Calculated properties

Task: estimate the optB88-vdW//rev-vdW-DF2 result for the reaction AlH(CH3)* → Al(CH3)* + H* on Al/Ru-terminated RuAl(110) (remark: this method puts whole depositions too far uphill).
Answer: energy change of the surface reaction, each species adsorbed on its own 0.11 eV